Calculated properties

Task: estimate the AM05 result for tetragonal Rb2CdGeS4 (I-4).
Answer: calculated smallest direct gap 2.183 eV

Task: estimate the GGA-PBEsol result for K2InScS4 (P-3m1).
Answer: mean electron mass 0.90 electron masses

Task: estimate the r²SCAN result for cubic Li2CuAs (F-43m).
Answer: mean electron mass 0.12 electron masses

Task: estimate the TASK result for orthorhombic Al3PAs2 (Imm2).
Answer: calculated smallest direct gap 2.542 eV

Task: estimate the r²SCAN+rVV10 result for rhombohedral HfTe2 (hafnium ditelluride) (R-3m).
Answer: density of states within about 0.2 eV of the Fermi level 0.166 states/eV per atom and mean Fermi velocity 4.091 10⁵ m/s

Task: estimate the LDA result for ZrGe (P63/mmc).
Answer: volume 20.2 Å³ per atom

Task: estimate the SG4 result for rhombohedral Ba2BN2Cl (R-3m).
Answer: volume 23.6 Å³ per atom

Q: What does optB88-vdW give for hexagonal TiIrGe (P-6m2) (+0.75% uniaxial deformation along [0001])?
A: The density of states within about 0.2 eV of the Fermi level is 0.718 states/eV per atom, the mean Fermi velocity is 3.934 10⁵ m/s, the energy relative to the unstrained cell is 1.026 meV/atom and the uniaxial stress, positive in tension is 2.178 GPa.

Q: What does MACE-MPA-0 (machine-learned potential) give for orthorhombic Ti5Pd (Cmmm) (+2% uniaxial deformation along [100]) (remark: without LO-TO splitting)?
A: The top optical phonon is 208 cm⁻¹.

Q: What does GGA-PBEsol give for trigonal Rh3PtGa2 (P-3m1) (remark: without LO-TO splitting)?
A: The top optical phonon is 231 cm⁻¹.

Task: estimate the HSE12 result for SrAuSi (P63/mmc).
Answer: density of states within about 0.2 eV of the Fermi level 0.543 states/eV per atom

Task: estimate the r²SCAN result for tetragonal Al2NP (P-4m2).
Answer: calculated band gap 1.71 eV